DFT results

orthorhombic FeCu₄CoAl₆ [Amm2] by PET-OMat-S (machine-learned potential) -> shear modulus (Hill average) 53.44 GPa, Young's modulus (Hill average) 141.0 GPa, Poisson's ratio (Hill average) 0.319, longitudinal speed of sound in a polycrystal 5.904 km/s, transverse speed of sound in a polycrystal 3.043 km/s, elastic Debye temperature 434.5 K
orthorhombic dihafnium silicide [Pnma] by SevenNet-0 (machine-learned potential) -> shear modulus (Hill average) 37.07 GPa, Young's modulus (Hill average) 102.0 GPa, energy relative to the I4/mcm structure 78.30 meV/atom, Poisson's ratio (Hill average) 0.376, longitudinal speed of sound in a polycrystal 4.090 km/s, transverse speed of sound in a polycrystal 1.823 km/s
CeSb5 [C2/m] by PET-OMat-S (machine-learned potential) -> shear modulus (Hill average) 20.13 GPa, Young's modulus (Hill average) 53.28 GPa, highest zone-centre vibration of the computed cell 145.3 cm⁻¹, Poisson's ratio (Hill average) 0.323, longitudinal speed of sound in a polycrystal 3.222 km/s, transverse speed of sound in a polycrystal 1.646 km/s
RhCo3Ni2Al6 [I4/mmm] by r2SCAN meta-GGA (remark: doubtful) -> shear modulus (Hill average) 110.1 GPa, Young's modulus (Hill average) 273.8 GPa, elastic constant C11 340.0 GPa, elastic constant C12 57.42 GPa, elastic constant C13 127.8 GPa, elastic constant C33 291.9 GPa
tetragonal magnesium antimonate [P4̄2₁m], using the MgBi₂O₆ cell parameters by SevenNet-0 (machine-learned potential) -> shear modulus (Hill average) 51.00 GPa, Young's modulus (Hill average) 121.2 GPa, elastic constant C11 104.0 GPa, elastic constant C12 19.94 GPa, elastic constant C13 48.68 GPa, elastic constant C33 176.3 GPa
cubic Cs₂NaTbCl₆ [Fm3̄m] by PET-OMat-S (machine-learned potential) -> shear modulus (Hill average) 10.62 GPa, Young's modulus (Hill average) 26.72 GPa, elastic constant C11 34.96 GPa, elastic constant C12 10.09 GPa, elastic constant C44 9.56 GPa, Poisson's ratio (Hill average) 0.258
monoclinic Sr₂BiNbO₆ [C2/m], using the Ba₂BiNbO₆ cell parameters by DFT (PBEsol) -> shear modulus (Hill average) 42.64 GPa, Young's modulus (Hill average) 112.3 GPa, Poisson's ratio (Hill average) 0.317, longitudinal speed of sound in a polycrystal 5.087 km/s, transverse speed of sound in a polycrystal 2.634 km/s
tetragonal Li₃BiO₄ [I4/mmm] by SevenNet-0 (machine-learned potential) -> shear modulus (Hill average) 62.76 GPa, Young's modulus (Hill average) 148.8 GPa, elastic constant C11 206.0 GPa, elastic constant C12 40.00 GPa, elastic constant C13 35.19 GPa, elastic constant C33 108.5 GPa
Zr3CrN4 [R-3m] by SevenNet-0 (machine-learned potential) -> shear modulus (Hill average) 77.29 GPa, Young's modulus (Hill average) 208.1 GPa, elastic constant C11 342.6 GPa, elastic constant C12 204.5 GPa, elastic constant C13 170.5 GPa, elastic constant C33 274.6 GPa
orthorhombic GeBi₃O₇ [C222₁] by MACE-MPA-0 (machine-learned potential) -> shear modulus (Hill average) 37.86 GPa, Young's modulus (Hill average) 102.5 GPa, Poisson's ratio (Hill average) 0.354, longitudinal speed of sound in a polycrystal 4.421 km/s, transverse speed of sound in a polycrystal 2.101 km/s, elastic Debye temperature 290.0 K
orthorhombic gallium arsenate [C222₁] by r2SCAN meta-GGA -> shear modulus (Hill average) 21.43 GPa, Young's modulus (Hill average) 46.67 GPa, Poisson's ratio (Hill average) 0.089, longitudinal speed of sound in a polycrystal 3.493 km/s, transverse speed of sound in a polycrystal 2.347 km/s
dry ice (carbon dioxide) by rev-vdW-DF2 -> shear modulus (Hill average) 4.67 GPa, Young's modulus (Hill average) 12.09 GPa, elastic constant C11 14.27 GPa, elastic constant C12 7.56 GPa, elastic constant C44 5.83 GPa [measured: Young's modulus 13.12 GPa (solid, 80 K)]
orthorhombic titanium orthosilicate [Cmmm] by rigid-ion Morse (force field) -> shear modulus (Hill average) 128.7 GPa, Young's modulus (Hill average) 332.7 GPa, Poisson's ratio (Hill average) 0.293, longitudinal speed of sound in a polycrystal 10.31 km/s, transverse speed of sound in a polycrystal 5.579 km/s, elastic Debye temperature 879.3 K
hexagonal TlHF₂ [P6₃/mmc] by SevenNet-0 (machine-learned potential) -> shear modulus (Hill average) 3.82 GPa, Young's modulus (Hill average) 10.78 GPa, elastic constant C11 25.31 GPa, elastic constant C12 14.42 GPa, elastic constant C13 17.12 GPa, elastic constant C33 35.42 GPa
rhombohedral CoCuAl₅ [R3m] by EAM (force field) (remark: doubtful: it relaxed to a cell whose proportions differ from the given one's by over 8%) -> shear modulus (Hill average) 37.27 GPa, Young's modulus (Hill average) 98.45 GPa, elastic constant C11 153.2 GPa, elastic constant C12 71.17 GPa, elastic constant C13 60.03 GPa, elastic constant C33 137.9 GPa
tetragonal FePt₄AgGa₂ [P4/mmm] by MACE-MPA-0 (machine-learned potential) (remark: not the ground state) -> shear modulus (Hill average) 42.91 GPa, Young's modulus (Hill average) 118.7 GPa, elastic constant C11 201.5 GPa, elastic constant C12 156.7 GPa, elastic constant C13 145.5 GPa, elastic constant C33 217.0 GPa
cubic Hf₄Rh₄Sb₃As [P4̄3m] by SevenNet-l3i5 (machine-learned potential) -> shear modulus (Hill average) 42.15 GPa, Young's modulus (Hill average) 115.2 GPa, elastic constant C11 195.0 GPa, elastic constant C12 118.2 GPa, elastic constant C44 44.84 GPa, Poisson's ratio (Hill average) 0.366
Gd6TaO12 [R-3] by MACE-MPA-0 (machine-learned potential) -> shear modulus (Hill average) 60.89 GPa, Young's modulus (Hill average) 160.4 GPa, elastic constant C11 229.5 GPa, elastic constant C12 114.6 GPa, elastic constant C13 93.84 GPa, elastic constant C33 249.6 GPa
Ba3CaTe2Se2 [Ima2] by PET-MAD-S 1.6 (machine-learned potential) -> shear modulus (Hill average) 21.93 GPa, Young's modulus (Hill average) 54.95 GPa, highest zone-centre vibration of the computed cell 166.8 cm⁻¹, energy relative to the Cmmm order -37.13 meV/atom, Poisson's ratio (Hill average) 0.253, longitudinal speed of sound in a polycrystal 3.704 km/s
monoclinic Li₂HgSiSSe₃ [Cm] by MACE-MPA-0 (machine-learned potential) -> shear modulus (Hill average) 15.27 GPa, Young's modulus (Hill average) 39.51 GPa, Poisson's ratio (Hill average) 0.293, longitudinal speed of sound in a polycrystal 3.422 km/s, transverse speed of sound in a polycrystal 1.850 km/s, elastic Debye temperature 213.7 K
tetragonal Ag₂CdGeS₄ [I4̄2m] by DFT (PBEsol) -> shear modulus (Hill average) 17.60 GPa, Young's modulus (Hill average) 48.55 GPa, elastic constant C11 80.37 GPa, elastic constant C12 60.15 GPa, elastic constant C13 59.50 GPa
monoclinic potassium cyanide [Cc], pressurized to 0.5 GPa by DFT (PBEsol) -> shear modulus (Hill average) 3.16 GPa, Young's modulus (Hill average) 8.86 GPa, Poisson's ratio (Hill average) 0.403, longitudinal speed of sound in a polycrystal 3.410 km/s, transverse speed of sound in a polycrystal 1.377 km/s
tetragonal LaTa₂Si₂C [P4/mmm] by MACE-MPA-0 (machine-learned potential) -> shear modulus (Hill average) 83.03 GPa, Young's modulus (Hill average) 210.6 GPa, elastic constant C11 317.9 GPa, elastic constant C12 109.3 GPa, elastic constant C13 90.99 GPa, elastic constant C33 190.6 GPa
orthorhombic TiBi₂Sb [Cmc2₁], using the HfBi₂Sb cell parameters by MACE-MPA-0 (machine-learned potential) -> shear modulus (Hill average) 21.04 GPa, Young's modulus (Hill average) 55.37 GPa, Poisson's ratio (Hill average) 0.316, longitudinal speed of sound in a polycrystal 2.926 km/s, transverse speed of sound in a polycrystal 1.518 km/s, elastic Debye temperature 169.2 K